First-principles data

We ran r2SCAN meta-GGA on the O atom (of those within 4 Å) whose 1s level changes most at an O vacancy (charge +2) in amorphous In-Ga-Zn-O (In:Ga:Zn = 3:1:2) (remark: such values missed their lab check; a learned potential made the glass; some sites aren't minima in HSE06; some sites include a lasting rearrangement of the glass) and found that its size of the quadrupole coupling C_Q of ¹⁷O (mean over 29 sites) is 3.49 MHz, its size of the quadrupole coupling C_Q of ¹⁷O (lowest of 29 sites) is 1.07 MHz, its size of the quadrupole coupling C_Q of ¹⁷O (highest of 29 sites) is 6.18 MHz, its scatter (1σ) of the size of the quadrupole coupling C_Q of ¹⁷O (over 29 sites) is 1.23 MHz, its size of the quadrupole coupling C_Q of ¹⁷O (mean over the 6 sites where it's bonded to 2 In, 1 Ga and 1 Zn) is 3.27 MHz and its size of the quadrupole coupling C_Q of ¹⁷O (mean over the 5 sites where it's bonded to 2 In and 2 Zn) is 2.35 MHz.
We ran r2SCAN meta-GGA on a hydroxyl's O at interstitial H (charge -1; with two electrons trapped on metals) in amorphous In-Ga-Zn oxide (In:Ga:Zn = 1:3:6) (remark: such values missed their lab check; a learned potential made the glass; some sites may ionize in a larger cell; some sites include a lasting rearrangement of the glass; most sites are probably less stable than at charge +1) and found that its size of the quadrupole coupling C_Q of ¹⁷O (mean over 32 sites) is 5.40 MHz, its size of the quadrupole coupling C_Q of ¹⁷O (lowest of 32 sites) is 3.55 MHz, its size of the quadrupole coupling C_Q of ¹⁷O (highest of 32 sites) is 7.43 MHz, its scatter (1σ) of the size of the quadrupole coupling C_Q of ¹⁷O (over 32 sites) is 0.94 MHz, its size of the quadrupole coupling C_Q of ¹⁷O (mean over the 7 sites where it's bonded to 1 Ga and 1 Zn) is 5.97 MHz and its size of the quadrupole coupling C_Q of ¹⁷O (mean over the 9 sites where it's bonded to 1 Ga and 2 Zn) is 5.02 MHz.
We ran HSE06 on r2SCAN geometries on the O atom (of those within 4 Å) whose 1s level changes most at interstitial H (charge -1) in amorphous In-Ga-Zn oxide (In:Ga:Zn = 3:2:1) (remark: such values missed their lab check; a learned potential made the glass; some sites aren't minima in HSE06; some sites include a lasting rearrangement of the glass; most sites probably have a lower form) and found that its size of the quadrupole coupling C_Q of ¹⁷O (mean over 32 sites) is 3.63 MHz, its size of the quadrupole coupling C_Q of ¹⁷O (lowest of 32 sites) is 1.29 MHz, its size of the quadrupole coupling C_Q of ¹⁷O (highest of 32 sites) is 7.07 MHz, its scatter (1σ) of the size of the quadrupole coupling C_Q of ¹⁷O (over 32 sites) is 1.56 MHz, its size of the quadrupole coupling C_Q of ¹⁷O (mean over the 7 sites where it's bonded to 2 In and 1 Ga) is 5.34 MHz and its size of the quadrupole coupling C_Q of ¹⁷O (mean over the 5 sites where it's bonded to 2 In and 2 Ga) is 2.82 MHz.
We ran HSE06 on r2SCAN geometries on a hydroxyl's O at interstitial H (charge -1; with two electrons trapped on metals) in amorphous In-Ga oxide (In:Ga = 2:1) (remark: such values missed their lab check; a learned potential made the glass; most sites may ionize in a larger cell; some sites aren't minima in HSE06; some sites include a lasting rearrangement of the glass; most sites are probably less stable than at charge +1) and found that its size of the quadrupole coupling C_Q of ¹⁷O (mean over 33 sites) is 5.35 MHz, its size of the quadrupole coupling C_Q of ¹⁷O (lowest of 33 sites) is 3.41 MHz, its size of the quadrupole coupling C_Q of ¹⁷O (highest of 33 sites) is 7.17 MHz, its scatter (1σ) of the size of the quadrupole coupling C_Q of ¹⁷O (over 33 sites) is 1.06 MHz, its size of the quadrupole coupling C_Q of ¹⁷O (mean over the 5 sites where it's bonded to 2 In) is 6.06 MHz and its size of the quadrupole coupling C_Q of ¹⁷O (mean over the 10 sites where it's bonded to 2 In and 1 Ga) is 5.50 MHz.
When a hydroxyl's O at interstitial H (charge -1; with two electrons trapped on metals) in amorphous In-Ga-Zn oxide (In:Ga:Zn = 5:1:6) is calculated with LAK on r2SCAN geometries (remark: such values missed their lab check; a learned potential made the glass; most sites may ionize in a larger cell; some sites aren't minima in HSE06; most sites include a lasting rearrangement of the glass; most sites are probably less stable than at charge +1), the size of the quadrupole coupling C_Q of ¹⁷O (mean over 31 sites) is 5.71 MHz, the size of the quadrupole coupling C_Q of ¹⁷O (lowest of 31 sites) is 3.11 MHz, the size of the quadrupole coupling C_Q of ¹⁷O (highest of 31 sites) is 7.01 MHz, the scatter (1σ) of the size of the quadrupole coupling C_Q of ¹⁷O (over 31 sites) is 1.08 MHz, the size of the quadrupole coupling C_Q of ¹⁷O (mean over the 6 sites where it's bonded to 2 In and 1 Zn) is 5.25 MHz and the size of the quadrupole coupling C_Q of ¹⁷O (mean over the 4 sites where it's bonded to 1 In, 1 Ga and 1 Zn) is 6.37 MHz.
When the O atom (of those within 4 Å) whose 1s level changes most at interstitial H (charge -1) in In-Ga-O in the amorphous phase (In:Ga at. ratio 1:1) is calculated with HSE06 on r2SCAN geometries (remark: such values missed their lab check; a learned potential made the glass; some sites include a lasting rearrangement of the glass; most sites probably have a lower form), the size of the quadrupole coupling C_Q of ¹⁷O (mean over the 4 sites where it's bonded to 2 In and 2 Ga) is 3.03 MHz, the size of the quadrupole coupling C_Q of ¹⁷O (mean over the 5 sites where it's bonded to 3 In and 1 Ga) is 2.94 MHz and the size of the quadrupole coupling C_Q of ¹⁷O (mean over the 11 sites where it's bonded to 1 In and 2 Ga) is 5.19 MHz.
We ran HSE06 on r2SCAN geometries on the O atom (of those within 4 Å) whose 1s level changes most at an O vacancy (charge +2) in In-Ga-O in the amorphous phase (In:Ga at. ratio 1:2) (remark: such values missed their lab check; a learned potential made the glass; some sites include a lasting rearrangement of the glass) and found that its size of the quadrupole coupling C_Q of ¹⁷O (mean over 37 sites) is 5.04 MHz, its size of the quadrupole coupling C_Q of ¹⁷O (lowest of 37 sites) is 0.40 MHz, its size of the quadrupole coupling C_Q of ¹⁷O (highest of 37 sites) is 7.44 MHz, its scatter (1σ) of the size of the quadrupole coupling C_Q of ¹⁷O (over 37 sites) is 1.85 MHz, its size of the quadrupole coupling C_Q of ¹⁷O (mean over the 8 sites where it's bonded to 3 Ga) is 6.14 MHz and its size of the quadrupole coupling C_Q of ¹⁷O (mean over the 5 sites where it's bonded to 2 In and 1 Ga) is 6.16 MHz.